crystal	case	theory	remark	result
gas-phase dissociative ionization e⁻ + BMe3(AsH3) → BMe3 + AsH3⁺ + 2 e⁻	-	CCSD(T)//ωB97X-D3(BJ)	not checked against measurements	reaction threshold energy from thermochemistry at 0 K 9.74 eV
clean (111) surface of platinum	acetic acid adsorbed, slab cell with a surface area of 1.07 nm²	transition-state theory on r2SCAN+rVV10	its electronic state is in doubt	Arrhenius parameter Ea of molecular desorption at 250 °C 0.80 eV; log10 of the prefactor of molecular desorption in s⁻¹ at 250 °C 16.5; log10 of the first-order rate constant for molecular desorption in s⁻¹ at 150 °C 6.9; log10 of the first-order rate constant for molecular desorption in s⁻¹ at 250 °C 8.8; log10 of the first-order rate constant for molecular desorption in s⁻¹ at 350 °C 10.0; log10 of the first-order rate constant for molecular desorption in s⁻¹ at 450 °C 10.9